perovskite CdTiO3, stress-free, space group Pna21 by r²SCAN+rVV10 (remark: not checked against measurements) -> mean bond distance around Cd 2.372 angstrom, minimum first-shell bond length R_min of Cd 2.242 angstrom, effective coordination number of Cd 6.6, max. Cd displacement from ideal site 0.23 angstrom, mean bond distance around Ti 1.957 angstrom, minimum first-shell bond length R_min of Ti 1.898 angstrom
defect pyrochlore phase of CdSnO3, stress-free, space group Fd-3m by r²SCAN+rVV10 (remark: not checked against measurements; the defect-pyrochlore cell's phonons weren't tested) -> mean bond distance around Cd 2.434 angstrom, effective coordination number of Cd 6, mean bond distance around Sn 2.050 angstrom, effective coordination number of Sn 6
perovskite SrTiO3:Cd (1 Cd_Sr per 4 f.u.), stress-free, space group Cm by r²SCAN+rVV10 (remark: not checked against measurements) -> mean bond distance around Cd 2.453 angstrom, minimum first-shell bond length R_min of Cd 2.299 angstrom, effective coordination number of Cd 6.4, max. Cd displacement from ideal site 0.07 angstrom, mean bond distance around Sr 2.663 angstrom, minimum first-shell bond length R_min of Sr 2.488 angstrom
180° domain wall parallel to (10-10) in CdSe (wurtzite, P6_3mc), IDB* polarity boundary, zigzag orientation by r²SCAN+rVV10 -> average bond length of Cd in the domain interior 2.643 angstrom, Cd mean bond length (domain wall) 2.643 angstrom, average Cd bond length in the activated state for wall propagation 2.626 angstrom